Calculated properties

* Si: silicon with 2 O and 1 S added, and 1 Si removed, in charge state +2, structure efaa90: PBEsol energy relative to the initial configuration -0.73 eV